Simulation summary

Ta2NbWC4 (R3m); HSE06; calculated energy band gap 0.00 eV
Zr3PtN (Cmcm), (110) facet, d_slab = 6.4 Å; HSE06; calculated energy band gap 0.00 eV
Sc2GeTe4 (P-1), (001) facet, d_slab = 12.8 Å; HSE06; calculated energy band gap 0.76 eV
ordered CsCl0.75Br0.25 (I4/mmm); HSE06; calculated energy band gap 5.72 eV